Computed values

1. the reaction (Cp)* + O* → cyclo[CCHCHCHCH]* + OH* on Pt(111): r2SCAN+rVV10//rev-vdW-DF2 (remark: the same calculation in rev-vdW-DF2 missed its lab check) activation barrier from reactants adsorbed at infinite separation 1.81 eV
2. the reaction Ir(acac)(CO)2* + O* → Ir(CO)2* + CH3C(O)2CHC(CH3)O* on Ir(100), acac: acetylacetonate: optB88-vdW//rev-vdW-DF2 (remark: the same calculation in rev-vdW-DF2 missed its lab check; only an estimate, as no saddle converged) activation barrier from reactants adsorbed at infinite separation 0.91 eV
3. reaction H2* + Cl* → HCl* + H* on Si-terminated tetragonal MoSi2(112) precovered with 8.1 Cl per nm², cell cross-section 1.24 nm^2: rev-vdW-DF2 (remark: this method missed its lab check on clean surfaces' barriers; the surface itself rearranges; the layer rearranges into a lower form than its reference; the layer has a lower arrangement that the search missed; may include a further rebuilding of the surface) activation barrier from reactants adsorbed at infinite separation 1.28 eV, activation barrier for the back reaction starting from separately adsorbed products 1.33 eV
4. TiF4* + SiCl3* → TiF3* + SiCl3F* on the Si/Ti-terminated C54-TiSi2(131) surface, Miller indices referred to axes a < b < c: r2SCAN+rVV10//rev-vdW-DF2 (remark: the same calculation in rev-vdW-DF2 missed its lab check; further bonds break past the saddle) activation barrier from reactants adsorbed at infinite separation 1.35 eV
5. reaction Cu(iPr-amd)* + H* → Cu* + HiPr-amd* on Al-terminated θ-CuAl2(001) precovered with 16.4 H per nm², 1.83 nm² cell, HiPr-amd: N,N'-diisopropylacetamidine, iPr-amd: N,N'-diisopropylacetamidinate: RPBE//rev-vdW-DF2 (remark: the surface itself rearranges; the layer rearranges into a higher form than its reference, and a lower one may exist; the barrier may be too high, as the path starts above the reactants' lowest state; may include a further rebuilding of the surface; the barrier may be too low, as DFT didn't follow the whole path) activation barrier from reactants adsorbed at infinite separation 2.26 eV
6. the reaction AlH(CH3)2Cl* + Cu* → AlH(CH3)Cl* + Cu(CH3)* on Al/Cu-terminated η2-CuAl(001) (axes b < c < a): RPBE//rev-vdW-DF2 (remark: the saddle is only one stage's, and another may be higher; DFT didn't follow the whole path) activation barrier from reactants adsorbed at infinite separation 0.85 eV
7. surface reaction of adsorbed ZrBr4 with adsorbed H, giving adsorbed ZrBr3 and HBr, on the Al-terminated (110) face of D0₂₃-type ZrAl3: r2SCAN+rVV10//rev-vdW-DF2 (remark: the same calculation in rev-vdW-DF2 missed its lab check; the path's real top is probably higher; only an estimate, as no saddle converged) activation barrier from reactants adsorbed at infinite separation 2.47 eV
8. the reaction Ru(chd)(CO)3* + O* → Ru(cyclo[CH2CHCHCHCHCH])(CO)3* + OH* on Ru(10-15), chd: 1,3-cyclohexadiene: RPBE//rev-vdW-DF2 (remark: the barrier may be far too high, as the path may not begin at the reactant's lowest pose) activation barrier from reactants adsorbed at infinite separation 2.00 eV
9. the reaction HfCp2* + H* → Hf(Cp)* + CpH* on Hf/N-terminated HfN(100): optB88-vdW//rev-vdW-DF2 (remark: the same calculation in rev-vdW-DF2 missed its lab check; only an estimate, as no saddle converged) activation barrier from reactants adsorbed at infinite separation 2.83 eV
10. reaction ScCp3* + H* → ScCp2* + CpH* on Sc/Si-terminated ScSi(010) (axes c < a < b): r2SCAN+rVV10//rev-vdW-DF2 (remark: the same calculation in rev-vdW-DF2 missed its lab check; an adsorbate's ring lies on the surface, and has nearly left its metal; the barrier may be far too high, as the path may not begin at the reactant's lowest pose; only an estimate, as no saddle converged) activation barrier from reactants adsorbed at infinite separation 1.01 eV
11. reaction MoH2Cp2* + H* → MoHCp2* + H2* on Mo(110): RPBE//rev-vdW-DF2 (remark: an adsorbate's ring lies on the surface, and has nearly left its metal; the barrier may be far too high, as the path may not begin at the reactant's lowest pose; probably too high; only an estimate, as no saddle converged) activation barrier from reactants adsorbed at infinite separation 2.88 eV
12. Al(CH3CH(CH2)CH3)3Br* + TaBr4* → Al(CH3CH(CH2)CH3)2Br* + Ta(CH3CH(CH2)CH3)Br4* on the Al-terminated Al3Ta(110) surface: r2SCAN+rVV10//rev-vdW-DF2 (remark: the same calculation in rev-vdW-DF2 missed its lab check; a much lower path may exist) activation barrier from reactants adsorbed at infinite separation 1.86 eV
13. bimolecular surface step Co(tmeda)(C2H5)Cl* + H* → Co(tmeda)Cl* + C2H6* on Co(0001), tmeda: tetramethylethylenediamine: rev-vdW-DF2 (remark: this method missed its lab check; the barrier may be far too high, as the path may not begin at the reactant's lowest pose; further bonds break past the saddle) activation barrier from reactants adsorbed at infinite separation 1.17 eV
14. MoF5* + H* → MoF4* + HF* step on Si-terminated Mo3Si(110) bearing a H precoverage of 14.8 atoms per nm², cell cross-section 1.35 nm^2: rev-vdW-DF2 (remark: this method missed its lab check on clean surfaces' barriers; the layer rearranges into a higher form than its reference, and a lower one may exist; it may split as it lands; only an estimate, as no saddle converged) activation barrier from reactants adsorbed at infinite separation 2.04 eV
15. the reaction RhCl(CO)2* + B* → Rh(CO)2* + BCl* on Rh(100): rev-vdW-DF2 (remark: this method missed its lab check) activation barrier from reactants adsorbed at infinite separation 0.71 eV
16. the reaction MoO(OH)Br2* + H* → MoOBr2* + H2O* on Si-terminated Mo5Si3(110): RPBE//rev-vdW-DF2 (remark: only an estimate, as no saddle converged) activation barrier from reactants adsorbed at infinite separation 1.75 eV